Formula; Space group; System; Functional; Remark; Result
Rb2MgP2S6; Pnnm, #58; -; DD-r2SCANH with spin-orbit coupling; -; calculated band gap 4.8 eV
Y4Al2O9; P21/c; -; r2SCAN; -; net magnetic moment 0.0 μB per atom
Bi5Nb3O16(001) slab; P2, #3; -; r2SCAN; -; surface energy 0.7 J/m²
ScZr2TaSnC3; P63mc, #186; -; r2SCAN; -; bulk modulus 170 GPa
CaMg5MnO8; Immm, #71; -; HSE06; -; volume 10 Å³ per atom
Na4Ag2SnCl8; I4/mmm, #139; -; r2SCAN+rVV10; -; "density 3.41 g/cm³; cohesive energy 3.19 eV/atom"
Pt7Te2; R32; -; r2SCAN+D4; -; calculated band gap 0.0 eV
Gd8V7O24; P-1, #2; -; r2SCAN; -; calculated band gap 0.1 eV
Pb2Sc8N7; P63/mmc; -; r2SCAN+rVV10; -; formation energy -1.8 eV per atom
zinc(II) oxide(130) slab; Cmcm, #63; -; r2SCAN; -; surface energy 0.8 J/m²
Cs2InBr5; Pnma, #62; -; r2SCAN+rVV10; -; volume 36 Å³ per atom
Ti2VO5; C2/c, #15; -; r2SCAN+U, quasi-harmonic to first order; -; "mean linear thermal expansion at 300 K by r2SCAN+U 5.4 10⁻⁶/K; mean linear thermal expansion from 300 to 1000 K by r2SCAN+U 6.7 10⁻⁶/K; mean Grüneisen parameter at 300 K by r2SCAN+U 1.01; thermal pressure coefficient at 300 K by r2SCAN+U 2.94 MPa/K"
Al2SiO(11-26) slab; R-3m, #166; -; r2SCAN; -; surface energy 0.5 J/m²
ZrTi2O6; P1, #1; -; r2SCAN; -; "depth of the self-trapped hole's level 1.46 eV; hole self-trapping energy 0.48 eV; depth of the level of a hole self-trapped on O 1.46 eV"
ordered SrTe0.2Se0.8; R-3m, #166; neutral vacant Se site (Va_Se), selenium-rich environment; r2SCAN+rVV10; -; formation energy 5.2 eV
KPtSe2; I4/mmm, #139; -; r2SCAN+rVV10; the magnetic order is undecided; net magnetic moment 0.1 μB per atom
vacancy-ordered double perovskite cesium hexachlorohafnate; -; -; HSE06+D3; -; formation energy -2.3 eV per atom
Ac3B3N; P-1, #2; -; r2SCAN; -; formation energy -0.6 eV per atom
CuGa5Se4; I-4, #82; -; r2SCAN+rVV10; -; net magnetic moment 0.0 μB per atom
hafnium germanate; C2, #5; -; r2SCAN; -; net magnetic moment 0.0 μB per atom
cesium tellurate; Pnma, #62; -; r2SCAN+rVV10; -; bulk modulus 25 GPa
CuHgCdTe3; C2/m, #12; -; r2SCAN+rVV10; -; "energy above competing phases 101 meV/atom; states at Fermi level 0.41 per eV per atom"
Mn2C; I4/m, #87; -; r2SCAN; -; net magnetic moment 1.8 μB per atom
Be3TeSe2(010) slab; Imm2, #44; -; r2SCAN+rVV10; -; surface energy 0.6 J/m²
Y2ScNi; Pnma, #62; -; r2SCAN; -; formation energy -0.2 eV per atom
Ba2PtAu2(112) slab; Cmce, #64; -; r2SCAN; perhaps lowered by a distortion; surface energy 0.6 J/m²
HfPd2Cu; I4/mmm; -; r2SCAN with the RPA's correction; -; mean energy of a set of vacancies with the RPA's correction 2.01 eV
LiCrGeO4; P4122, #91; -; r2SCAN+U; -; "largest atomic moment 2.39 μB; magnetisation 0.00 T; lead of parallel spins over the best other order -22 meV per magnetic atom"
LiCuAl(211) slab; Imma, #74; -; r2SCAN; -; work function 4.2 eV
Mg2Sb4SiBr8; P3m1; -; r2SCAN+rVV10; -; volume 32 Å³ per atom
Cs2PrTe2Br; P-3m1; (01-12) surface, against: GaAs; band alignment (HSE06, as a correction to r2SCAN+rVV10); 4f levels left out; "barrier for electrons from GaAs by HSE06 at the most stable face 1.42 eV; barrier for holes from GaAs by HSE06 at the most stable face -0.68 eV; limiting barrier from GaAs by HSE06 -0.68 eV"
Ca20PbHgSn6As6Se18; P31m, #157; -; r2SCAN+rVV10; -; net magnetic moment 0.0 μB per atom